Relaxed structures from a DFT study of interstitial O near the interface of SiO2 on the polar faces of 4H-SiC

They can include metastable forms and reference structures, such as a clean host or a free molecule. Learned potentials proposed many of the starting structures, and made any amorphous part.

A periodic cell (C91H8O64Si120), relaxed in HSE06:
283
Lattice="11.0972 0 0 -0.4268 11.089 0 -0.8096 0.6209 25.9901" pbc="T T T"
C 4.068 4.631 0.436
C 4.941 1.648 0.641
C 0.945 5.289 0.624
C 6.168 6.871 0.644
C 3.171 7.637 0.562
C 7.973 1.046 0.736
C 7.061 3.874 0.723
C 8.281 9.033 0.694
C 5.319 9.857 0.727
C 10.859 0.117 0.77
C 1.895 2.383 0.76
C 10.018 3.052 0.784
C 9.183 6.068 0.795
C 0.19 8.292 0.8
C 2.328 10.563 0.752
Si 2.706 5.841 1.016
Si 3.635 2.91 1.22
Si 5.769 5.114 1.19
Si 4.892 8.127 1.227
Si 6.606 2.178 1.347
Si 7.857 7.324 1.336
Si 1.907 8.816 1.329
Si 7.045 10.333 1.266
Si 1.469 0.663 1.383
Si 0.612 3.584 1.372
Si 8.746 4.319 1.384
Si -0.219 6.579 1.413
Si 9.99 9.501 1.378
Si 4.041 11.056 1.354
Si 9.642 1.369 1.502
C 2.677 5.821 2.896
C 5.758 5.103 3.09
C 4.9 8.103 3.105
C 6.598 2.163 3.234
C 3.629 2.911 3.157
C 7.879 7.323 3.225
C 1.921 8.797 3.225
C 7.04 10.316 3.187
C 4.045 11.036 3.236
C 1.48 0.668 3.262
C 9.61 1.391 3.336
C 0.623 3.613 3.254
C 8.735 4.36 3.258
C -0.217 6.569 3.274
C 10.009 9.521 3.259
Si 4.415 6.337 3.367
Si 5.314 3.411 3.828
Si 2.35 4.155 3.791
Si 7.433 5.601 3.837
Si 1.521 7.05 3.823
Si 6.591 8.57 3.817
Si 3.625 9.293 3.849
Si 6.178 0.436 3.858
Si 3.196 1.185 3.855
Si 0.221 1.9 3.92
Si 8.304 2.637 3.89
Si 10.449 4.846 3.887
Si 9.591 7.801 3.883
Si 0.633 10.022 3.879
Si 8.735 10.752 3.898
O 3.941 6.235 4.879
C 5.322 3.407 5.742
C 2.351 4.151 5.739
C 7.444 5.595 5.742
C 6.591 8.573 5.732
C 6.178 0.426 5.753
C 3.197 1.181 5.76
C 0.213 1.902 5.796
C 8.304 2.634 5.771
C 10.448 4.85 5.77
C 1.507 7.056 5.753
C 9.591 7.806 5.769
C 3.63 9.293 5.758
C 0.636 10.027 5.775
C 8.735 10.758 5.78
C 4.484 6.36 6.161
Si 1.493 0.67 6.404
Si 9.589 1.399 6.387
Si 6.592 2.147 6.38
Si 3.618 2.911 6.386
Si 0.65 3.636 6.386
Si 8.737 4.362 6.375
Si -0.209 6.577 6.377
Si 7.867 7.33 6.361
Si 1.921 8.785 6.388
Si 10.021 9.531 6.399
Si 7.025 10.287 6.396
Si 4.046 11.03 6.391
Si 5.784 5.084 6.469
Si 2.731 5.837 6.527
Si 4.918 8.13 6.488
C 7.861 7.336 8.243
C 1.487 0.673 8.295
C 9.582 1.393 8.26
C 6.586 2.132 8.268
C 3.618 2.896 8.292
C 0.645 3.63 8.27
C 8.734 4.359 8.259
C 5.75 5.103 8.329
C -0.215 6.581 8.259
C 1.915 8.795 8.286
C 10.018 9.536 8.286
C 7.019 10.285 8.293
C 4.042 11.026 8.294
C 2.715 5.832 8.396
C 4.9 8.095 8.355
Si 9.162 6.119 8.836
Si 7.88 0.921 8.922
Si 4.885 1.659 8.948
Si 1.913 2.406 8.933
Si 10.044 3.105 8.858
Si 7.007 3.849 8.88
Si 6.176 6.839 8.933
Si 0.202 8.3 8.91
Si 8.301 9.05 8.91
Si 2.337 10.524 8.922
Si -0.658 11.268 8.912
Si 4.03 4.608 8.963
Si 1.025 5.34 8.969
Si 3.185 7.57 8.962
Si 5.318 9.808 8.967
C 10.054 3.093 10.72
C 6.993 3.84 10.721
C 9.16 6.123 10.686
C 7.882 0.924 10.835
C 1.91 2.413 10.841
C 6.171 6.834 10.821
C 0.196 8.295 10.802
C 8.297 9.047 10.807
C 2.331 10.526 10.812
C -0.665 11.276 10.804
C 4.883 1.655 10.88
C 4.041 4.609 10.86
C 1.036 5.339 10.865
C 3.194 7.573 10.858
C 5.315 9.798 10.86
Si 8.74 4.355 11.114
Si 1.475 0.678 11.417
Si 5.778 5.091 11.416
Si -0.264 6.564 11.422
Si 7.886 7.302 11.41
Si 1.896 8.804 11.437
Si 10.016 9.544 11.404
Si 9.59 1.426 11.463
Si 6.61 2.161 11.472
Si 3.603 2.901 11.521
Si 0.6 3.618 11.481
Si 2.76 5.844 11.479
Si 4.904 8.068 11.491
Si 7.027 10.284 11.459
Si 4.022 11.005 11.499
C 8.747 4.342 12.835
C 1.477 0.679 13.274
C 5.823 5.082 13.293
C -0.286 6.536 13.32
C 7.905 7.271 13.303
C 1.877 8.8 13.309
C 10.017 9.56 13.274
C 7.024 10.282 13.344
C 9.585 1.453 13.439
C 6.623 2.176 13.402
C 0.564 3.623 13.428
C 2.785 5.861 13.38
C 4.921 8.058 13.428
C 4.018 10.983 13.418
C 3.584 2.921 13.479
Si 7.644 5.437 13.811
Si 8.36 2.882 13.889
Si 10.198 4.794 13.866
Si 4.557 6.299 13.941
Si 1.421 7.075 13.912
Si 9.598 7.819 13.865
Si 0.617 10.048 13.895
Si 8.732 10.777 13.941
Si 6.17 0.428 13.979
Si 3.16 1.148 13.976
Si 0.225 1.872 14.005
Si 5.35 3.414 13.979
Si 6.667 8.529 13.977
Si 3.554 9.218 14.049
Si 2.247 4.196 14.055
C 8.724 4.405 15.151
H 1.259 7.15 15.359
O 9.544 7.953 15.493
O 0.666 10.214 15.539
O 6.053 0.43 15.594
O 2.949 1.027 15.605
O 5.507 3.627 15.609
O 4.791 6.161 15.569
O 6.995 8.567 15.606
O 8.739 10.518 15.572
O 0.425 1.656 15.664
O 1.988 4.482 15.668
O 3.318 8.94 15.664
Si 8.49 9.01 16.139
Si 1.526 0.542 16.229
H 8.705 4.444 16.235
Si 5.177 4.912 16.535
H 10.396 1.767 17.084
Si 2.391 5.134 17.101
O 2.433 6.748 17.1
Si 3.067 8.243 17.121
Si 6.213 0.746 17.154
O 7.445 1.772 17.317
O 3.869 4.572 17.418
O 6.26 5.274 17.671
O 8.745 8.952 17.707
O 4.884 1.462 17.752
O 4.524 8.185 17.801
O 1.219 11.491 17.828
O 10.013 1.553 17.943
O 6.059 10.406 17.877
O 2.071 9.093 18.072
O 1.487 4.581 18.321
Si 8.6 2.158 18.376
O 8.7 3.78 18.503
Si 5.565 9.068 18.646
O 8.932 6.478 18.708
Si 8.376 7.984 18.941
Si 1.467 10.315 18.942
O 6.767 8.069 19.05
Si 4.54 2.214 19.148
O 2.978 2.599 19.269
Si 5.865 5.033 19.264
O 5.466 3.482 19.43
Si 8.682 5.07 19.482
Si 1.87 3.701 19.639
O 0.053 10.014 19.65
H 4.82 5.933 19.741
O 8.165 1.46 19.769
O 4.845 9.551 19.992
O 7.213 5.222 20.141
O 0.519 2.993 20.179
O 2.494 10.652 20.17
O 4.94 1.159 20.292
O 9.036 8.584 20.271
O 9.781 4.845 20.636
Si 4.043 10.76 20.674
Si 10.078 9.687 20.81
O 2.421 4.654 20.856
Si 8.665 1.162 21.267
Si -0.522 3.588 21.28
O 9.235 10.975 21.301
O 9.532 2.456 21.727
O 1.023 6.684 21.742
O -0.246 9.017 22.065
O 7.341 0.937 22.189
Si 1.639 5.24 22.152
O 4.516 10.672 22.221
O 0.406 4.207 22.475
Si 0.169 7.626 22.743
Si 5.625 11.524 23.054
O 9.927 6.8 23.185
O 2.536 5.494 23.473
O 5.227 1.558 23.837
O 1.138 7.908 24.017
O 8.763 4.453 24.095
O 4.146 3.697 24.185
O 3.937 8.201 24.227
O 6.687 8.264 24.246
O 9.758 2.044 24.327
O 5.081 6.007 24.261
O 2.364 10.132 24.291
O 8.723 10.386 24.346
O 6.181 10.661 24.285
O 0.002 11.271 24.338
O 2.631 1.599 24.373
Si 9.526 5.872 24.439
Si 3.696 5.168 24.555
Si 4.088 2.213 24.744
Si 2.436 8.58 24.714
Si 5.326 7.53 24.767
Si 7.327 9.68 24.826
Si 1.503 11.335 24.899
Si 9.636 11.643 24.898
Si 8.786 3.123 25.053
O -0.169 5.617 25.234
O 7.452 2.13 25.349
O 8.519 6.763 25.349
H 6.315 4.441 25.622
H 4.495 10.547 25.628
H 1.002 3.009 25.656
H -0.64 8.875 25.696

A periodic cell (C91H8O64Si120), relaxed in HSE06:
283
Lattice="11.0972 0 0 -0.4268 11.089 0 -0.8096 0.6209 25.9901" pbc="T T T"
C 4.063 4.633 0.431
C 4.942 1.65 0.642
C 6.17 6.874 0.63
C 3.171 7.637 0.575
C 7.982 1.038 0.734
C 7.088 3.853 0.66
C 0.959 5.295 0.668
C 8.281 9.03 0.694
C 5.319 9.854 0.738
C 10.861 0.116 0.773
C 1.899 2.384 0.767
C 10.031 3.048 0.793
C 9.187 6.067 0.799
C 0.189 8.292 0.804
C 2.328 10.566 0.758
Si 5.797 5.091 1.122
Si 2.728 5.85 1.064
Si 3.638 2.913 1.223
Si 4.891 8.122 1.236
Si 6.615 2.177 1.334
Si 7.854 7.321 1.335
Si 1.904 8.822 1.332
Si 7.047 10.329 1.27
Si 1.47 0.666 1.388
Si 0.619 3.583 1.386
Si 8.75 4.313 1.375
Si -0.22 6.583 1.426
Si 9.988 9.501 1.379
Si 4.042 11.058 1.358
Si 9.645 1.366 1.508
C 5.792 5.062 2.966
C 2.714 5.846 2.993
C 4.881 8.1 3.121
C 6.603 2.159 3.226
C 3.631 2.917 3.162
C 7.869 7.32 3.225
C 1.911 8.808 3.227
C 7.035 10.311 3.191
C 4.042 11.043 3.239
C 1.478 0.673 3.267
C 9.61 1.39 3.341
C 0.629 3.619 3.266
C 8.736 4.357 3.253
C -0.22 6.572 3.284
C 10.002 9.522 3.262
Si 4.473 6.314 3.367
Si 5.326 3.423 3.817
Si 2.357 4.153 3.81
Si 7.412 5.588 3.82
Si 1.508 7.071 3.831
Si 6.581 8.566 3.823
Si 6.178 0.439 3.858
Si 3.195 1.193 3.859
Si 0.22 1.903 3.926
Si 8.302 2.636 3.89
Si 10.443 4.846 3.889
Si 9.578 7.803 3.886
Si 3.614 9.305 3.852
Si 0.624 10.029 3.882
Si 8.728 10.751 3.902
O 4.695 5.927 4.889
C 2.35 4.16 5.741
C 7.41 5.594 5.744
C 1.496 7.071 5.746
C 6.571 8.566 5.735
C 6.173 0.429 5.755
C 3.189 1.191 5.764
C 0.207 1.905 5.801
C 8.299 2.635 5.773
C 5.327 3.408 5.754
C 10.434 4.853 5.772
C 9.575 7.808 5.771
C 3.615 9.313 5.76
C 0.625 10.033 5.778
C 8.724 10.756 5.784
C 4.431 6.366 6.187
Si 1.488 0.676 6.408
Si 9.581 1.4 6.39
Si 6.588 2.149 6.387
Si 3.623 2.916 6.39
Si 0.641 3.64 6.386
Si 8.716 4.365 6.378
Si -0.224 6.581 6.373
Si 7.849 7.324 6.362
Si 1.912 8.8 6.392
Si 10.01 9.532 6.403
Si 7.013 10.283 6.399
Si 4.04 11.042 6.394
Si 5.752 5.094 6.513
Si 2.694 5.846 6.523
Si 4.89 8.133 6.482
C 7.855 7.332 8.245
C 1.483 0.674 8.299
C 9.58 1.391 8.264
C 6.588 2.125 8.277
C 3.619 2.896 8.297
C 0.646 3.633 8.27
C 8.733 4.355 8.264
C -0.215 6.582 8.257
C 1.91 8.799 8.289
C 10.012 9.536 8.289
C 7.014 10.28 8.296
C 4.038 11.028 8.297
C 5.764 5.081 8.369
C 2.727 5.839 8.387
C 4.89 8.091 8.352
Si 9.159 6.115 8.838
Si 7.879 0.915 8.928
Si 1.914 2.406 8.935
Si 10.044 3.105 8.859
Si 7.015 3.836 8.9
Si 6.171 6.831 8.939
Si 0.198 8.302 8.912
Si 8.296 9.045 8.912
Si 2.334 10.527 8.926
Si -0.661 11.268 8.915
Si 4.886 1.658 8.955
Si 4.038 4.605 8.972
Si 1.029 5.343 8.966
Si 3.182 7.576 8.966
Si 5.313 9.804 8.968
C 10.056 3.091 10.722
C 6.999 3.832 10.74
C 9.16 6.12 10.688
C 7.882 0.919 10.84
C 1.91 2.412 10.844
C 6.169 6.833 10.827
C 0.195 8.294 10.804
C 8.296 9.044 10.809
C 2.33 10.526 10.816
C -0.665 11.274 10.807
C 4.883 1.653 10.887
C 4.039 4.607 10.867
C 1.038 5.339 10.862
C 3.192 7.573 10.861
C 5.313 9.796 10.861
Si 8.742 4.352 11.122
Si 1.474 0.677 11.42
Si 5.779 5.088 11.421
Si -0.264 6.563 11.424
Si 7.885 7.3 11.413
Si 1.895 8.803 11.441
Si 10.014 9.543 11.407
Si 9.59 1.424 11.467
Si 6.612 2.155 11.482
Si 3.602 2.899 11.526
Si 0.601 3.617 11.482
Si 2.76 5.844 11.484
Si 4.903 8.066 11.496
Si 7.026 10.281 11.462
Si 4.021 11.004 11.503
C 8.751 4.341 12.843
C 1.476 0.678 13.277
C 5.823 5.08 13.299
C -0.285 6.535 13.322
C 7.905 7.269 13.307
C 1.876 8.799 13.312
C 10.016 9.559 13.276
C 7.023 10.28 13.347
C 9.585 1.452 13.442
C 6.624 2.173 13.411
C 0.565 3.623 13.429
C 2.784 5.861 13.383
C 4.92 8.057 13.432
C 4.017 10.981 13.422
C 3.584 2.919 13.483
Si 7.645 5.436 13.817
Si 8.361 2.881 13.895
Si 10.2 4.793 13.872
Si 4.556 6.298 13.945
Si 1.421 7.075 13.915
Si 9.598 7.818 13.868
Si 0.616 10.048 13.897
Si 8.731 10.776 13.944
Si 6.169 0.425 13.986
Si 3.16 1.147 13.98
Si 0.225 1.872 14.007
Si 5.35 3.412 13.985
Si 6.666 8.527 13.981
Si 2.247 4.195 14.056
Si 3.553 9.216 14.053
C 8.726 4.405 15.158
H 1.258 7.15 15.362
O 9.543 7.952 15.497
O 0.664 10.214 15.541
O 6.051 0.422 15.6
O 2.948 1.025 15.608
O 5.504 3.627 15.615
O 4.787 6.161 15.573
O 6.994 8.565 15.61
O 8.738 10.517 15.575
O 0.424 1.656 15.666
O 1.987 4.483 15.668
O 3.316 8.939 15.668
Si 8.488 9.009 16.142
Si 1.523 0.542 16.231
H 8.705 4.444 16.242
Si 5.173 4.912 16.54
H 10.393 1.768 17.088
Si 2.386 5.135 17.102
O 2.429 6.748 17.104
Si 3.064 8.244 17.125
Si 6.21 0.746 17.158
O 7.443 1.77 17.319
O 3.864 4.572 17.422
O 6.254 5.275 17.676
O 8.741 8.953 17.71
O 4.881 1.468 17.751
O 4.52 8.186 17.808
O 1.215 11.491 17.831
O 10.01 1.555 17.948
O 6.052 10.409 17.888
O 2.068 9.094 18.075
O 1.478 4.577 18.316
Si 8.596 2.16 18.379
O 8.694 3.781 18.504
O 8.925 6.48 18.71
Si 5.559 9.069 18.655
Si 8.371 7.986 18.945
Si 1.463 10.316 18.946
Si 4.534 2.217 19.148
O 6.762 8.072 19.056
O 2.971 2.597 19.268
Si 5.859 5.036 19.269
O 5.456 3.486 19.436
Si 8.677 5.072 19.483
Si 1.862 3.699 19.635
H 4.817 5.939 19.746
O 0.049 10.015 19.653
O 8.161 1.464 19.773
O 4.839 9.55 20.003
O 7.208 5.221 20.145
O 0.513 2.993 20.181
O 2.489 10.654 20.174
O 4.937 1.159 20.289
O 9.032 8.586 20.275
O 9.777 4.848 20.635
Si 4.038 10.763 20.679
O 2.415 4.659 20.845
Si 10.074 9.689 20.813
Si 8.661 1.166 21.271
Si -0.527 3.592 21.281
O 9.232 10.979 21.302
O 9.527 2.46 21.73
O 1.022 6.695 21.732
Si 1.635 5.249 22.14
O -0.252 9.021 22.07
O 7.338 0.94 22.195
O 4.507 10.685 22.227
O 0.404 4.215 22.471
Si 0.176 7.632 22.743
Si 5.622 11.53 23.06
O 9.947 6.795 23.198
O 2.533 5.506 23.458
O 5.233 1.569 23.848
O 1.145 7.915 24.015
O 8.8 4.454 24.112
O 4.128 3.7 24.183
O 3.936 8.206 24.224
O 6.693 8.264 24.235
O 9.79 2.046 24.328
O 5.071 6.01 24.26
O 2.373 10.133 24.308
O 8.719 10.393 24.344
O 6.173 10.657 24.288
O 0.005 11.253 24.344
O 2.629 1.597 24.374
Si 3.681 5.175 24.548
Si 9.556 5.875 24.459
Si 4.083 2.218 24.746
Si 2.439 8.578 24.721
Si 5.327 7.536 24.759
Si 7.325 9.68 24.825
Si 1.504 11.334 24.905
Si 9.641 11.64 24.9
Si 8.813 3.117 25.061
O 7.49 2.103 25.348
O -0.137 5.642 25.266
O 8.535 6.766 25.355
H 6.378 4.381 25.566
H 4.494 10.537 25.639
H 1.001 3.013 25.663
H -0.643 8.872 25.7

A periodic cell (C91H8O64Si120, charge -1, net moment 1 μB), relaxed in HSE06:
283
Lattice="11.0972 0 0 -0.4268 11.089 0 -0.8096 0.6209 25.9901" pbc="T T T"
C 4.06 4.621 0.436
C 4.939 1.646 0.643
C 0.954 5.294 0.636
C 6.186 6.876 0.641
C 3.161 7.645 0.566
C 7.965 1.049 0.74
C 7.041 3.891 0.74
C 8.28 9.035 0.699
C 5.309 9.837 0.742
C 10.855 0.119 0.775
C 1.891 2.384 0.766
C 10.012 3.056 0.788
C 9.183 6.071 0.802
C 0.186 8.294 0.808
C 2.324 10.566 0.756
Si 2.728 5.849 1.046
Si 3.633 2.913 1.223
Si 5.733 5.147 1.234
Si 7.855 7.324 1.342
Si 4.881 8.084 1.268
Si 1.906 8.817 1.333
Si 7.033 10.329 1.271
Si 1.467 0.666 1.388
Si 6.6 2.188 1.351
Si 0.61 3.589 1.377
Si 8.732 4.324 1.389
Si -0.218 6.578 1.42
Si 9.986 9.502 1.383
Si 4.043 11.05 1.358
Si 9.634 1.372 1.505
C 2.625 5.811 2.92
C 5.77 5.087 3.125
C 4.899 8.127 3.141
C 6.594 2.156 3.239
C 3.626 2.917 3.164
C 7.869 7.323 3.234
C 1.918 8.796 3.232
C 7.041 10.314 3.191
C 4.037 11.044 3.239
C 1.476 0.667 3.267
C 9.603 1.391 3.34
C 0.615 3.604 3.258
C 8.737 4.361 3.263
Si 4.397 6.335 3.284
C -0.233 6.574 3.281
C 10.005 9.523 3.265
Si 5.32 3.414 3.834
Si 2.336 4.161 3.794
Si 7.425 5.593 3.844
Si 1.51 7.042 3.826
Si 6.577 8.574 3.824
Si 6.174 0.431 3.853
Si 3.194 1.192 3.851
Si 0.214 1.899 3.916
Si 8.296 2.641 3.887
Si 10.448 4.846 3.883
Si 9.578 7.801 3.881
Si 3.629 9.297 3.853
Si 0.632 10.019 3.879
Si 8.729 10.753 3.895
O 3.925 6.223 4.844
C 2.348 4.146 5.742
C 6.596 8.577 5.741
C 6.176 0.425 5.755
C 3.194 1.182 5.763
C 0.209 1.902 5.798
C 8.302 2.636 5.775
C 5.319 3.402 5.75
C 10.449 4.85 5.772
C 7.451 5.596 5.752
C 1.501 7.061 5.756
C 9.588 7.808 5.773
C 3.623 9.297 5.765
C 0.633 10.029 5.779
C 8.733 10.76 5.782
C 4.492 6.362 6.119
Si 1.491 0.671 6.399
Si 9.587 1.4 6.382
Si 6.588 2.147 6.375
Si 3.616 2.911 6.383
Si 0.65 3.636 6.381
Si 8.737 4.364 6.371
Si -0.209 6.579 6.372
Si 7.866 7.331 6.362
Si 1.918 8.787 6.385
Si 10.019 9.532 6.395
Si 7.024 10.287 6.393
Si 4.043 11.03 6.386
Si 5.782 5.088 6.451
Si 2.743 5.842 6.491
Si 4.917 8.127 6.468
C 7.862 7.337 8.249
C 1.485 0.674 8.297
C 9.58 1.393 8.262
C 6.585 2.131 8.27
C 3.616 2.895 8.295
C 0.643 3.63 8.271
C 8.734 4.359 8.262
C 5.747 5.105 8.32
C -0.216 6.582 8.26
C 4.898 8.093 8.345
C 1.912 8.796 8.289
C 10.015 9.537 8.288
C 7.018 10.286 8.296
C 4.04 11.027 8.296
C 2.719 5.834 8.379
Si 9.161 6.119 8.833
Si 7.879 0.922 8.918
Si 4.883 1.659 8.944
Si 1.912 2.406 8.929
Si 10.043 3.106 8.854
Si 7.005 3.851 8.871
Si 6.173 6.839 8.923
Si 3.185 7.568 8.95
Si 0.201 8.3 8.905
Si 8.3 9.05 8.907
Si 2.336 10.525 8.918
Si -0.659 11.269 8.908
Si 4.029 4.611 8.951
Si 1.03 5.342 8.956
Si 5.316 9.806 8.957
C 10.053 3.093 10.72
C 6.991 3.841 10.718
C 9.159 6.122 10.687
C 7.881 0.924 10.835
C 1.909 2.413 10.841
C 6.169 6.834 10.817
C 0.194 8.295 10.802
C 8.296 9.048 10.808
C 2.329 10.527 10.813
C -0.666 11.276 10.805
C 4.881 1.655 10.88
C 4.039 4.609 10.855
C 1.037 5.339 10.859
C 3.192 7.573 10.853
C 5.313 9.797 10.857
Si 8.738 4.355 11.108
Si 1.473 0.678 11.413
Si 5.775 5.092 11.408
Si -0.264 6.564 11.415
Si 7.885 7.302 11.403
Si 1.896 8.803 11.431
Si 10.015 9.544 11.4
Si 9.589 1.426 11.458
Si 6.608 2.162 11.466
Si 3.601 2.902 11.514
Si 0.6 3.618 11.474
Si 2.76 5.845 11.471
Si 4.902 8.067 11.483
Si 7.025 10.284 11.453
Si 4.021 11.005 11.493
C 8.745 4.341 12.832
C 1.475 0.679 13.274
C 5.821 5.082 13.289
C -0.287 6.535 13.317
C 7.903 7.271 13.3
C 1.876 8.799 13.306
C 10.016 9.56 13.273
C 7.022 10.282 13.342
C 9.583 1.453 13.439
C 6.622 2.176 13.4
C 0.563 3.624 13.426
C 2.783 5.861 13.377
C 4.919 8.058 13.425
C 4.017 10.983 13.416
C 3.582 2.921 13.477
Si 7.641 5.437 13.806
Si 8.358 2.882 13.885
Si 10.196 4.793 13.861
Si 4.555 6.299 13.935
Si 1.42 7.074 13.907
Si 9.597 7.817 13.859
Si 0.616 10.047 13.891
Si 8.73 10.777 13.938
Si 6.168 0.428 13.975
Si 3.159 1.148 13.973
Si 0.224 1.872 14.001
Si 5.348 3.414 13.974
Si 2.246 4.196 14.05
Si 6.665 8.528 13.972
Si 3.553 9.217 14.043
C 8.722 4.405 15.148
H 1.257 7.149 15.354
O 9.542 7.95 15.49
O 0.665 10.213 15.537
O 6.054 0.431 15.592
O 2.948 1.027 15.603
O 5.505 3.626 15.606
O 4.788 6.161 15.565
O 6.993 8.564 15.604
O 8.737 10.516 15.57
O 0.423 1.654 15.664
O 1.989 4.481 15.666
O 3.317 8.941 15.661
Si 8.487 9.007 16.134
Si 1.524 0.541 16.225
H 8.703 4.444 16.233
Si 5.176 4.912 16.529
H 10.391 1.765 17.074
Si 2.39 5.134 17.098
O 2.432 6.748 17.098
Si 3.066 8.243 17.116
Si 6.21 0.746 17.151
O 7.442 1.772 17.319
O 3.869 4.574 17.416
O 4.88 1.463 17.747
O 6.258 5.273 17.667
O 8.742 8.947 17.702
O 4.524 8.183 17.795
O 1.218 11.488 17.826
O 10.01 1.553 17.936
O 6.056 10.407 17.875
O 2.072 9.092 18.07
O 1.488 4.582 18.319
Si 8.599 2.155 18.378
O 8.698 3.777 18.505
Si 5.562 9.067 18.643
O 8.928 6.475 18.707
Si 8.374 7.982 18.939
Si 1.466 10.313 18.943
O 6.764 8.069 19.046
Si 4.536 2.212 19.144
O 2.975 2.601 19.265
Si 5.863 5.031 19.26
O 5.464 3.48 19.424
Si 8.681 5.067 19.484
Si 1.868 3.704 19.641
O 0.051 10.01 19.647
H 4.818 5.931 19.735
O 8.168 1.454 19.768
O 4.837 9.548 19.986
O 7.209 5.22 20.138
O 0.515 2.995 20.174
O 2.493 10.652 20.168
O 4.938 1.155 20.284
O 9.034 8.584 20.266
O 9.779 4.843 20.636
Si 4.043 10.758 20.678
Si 10.079 9.681 20.814
O 2.42 4.654 20.855
Si 8.663 1.157 21.272
Si -0.522 3.587 21.284
O 9.236 10.971 21.296
O 9.532 2.452 21.72
O 1.019 6.676 21.744
O -0.244 9.006 22.06
O 7.336 0.934 22.184
Si 1.643 5.237 22.163
O 4.522 10.669 22.218
O 0.41 4.198 22.473
Si 0.174 7.62 22.755
Si 5.623 11.525 23.065
O 9.929 6.798 23.19
O 2.54 5.485 23.476
O 5.216 1.559 23.828
O 1.149 7.91 24.013
O 8.77 4.454 24.093
O 4.156 3.698 24.177
O 3.938 8.214 24.234
O 6.683 8.275 24.23
O 9.747 2.044 24.327
O 5.073 6.016 24.256
O 2.356 10.138 24.283
O 8.722 10.389 24.346
O 6.185 10.669 24.292
O -0.002 11.282 24.339
O 2.63 1.603 24.373
Si 9.526 5.873 24.452
Si 3.7 5.165 24.573
Si 2.439 8.589 24.73
Si 4.086 2.219 24.752
Si 5.327 7.535 24.779
Si 7.326 9.678 24.835
Si 1.5 11.339 24.906
Si 9.632 11.645 24.906
Si 8.779 3.127 25.062
O -0.168 5.626 25.24
O 7.443 2.135 25.35
O 8.511 6.761 25.352
H 6.296 4.462 25.638
H 4.481 10.524 25.642
H 0.998 3.01 25.663
H -0.645 8.877 25.703
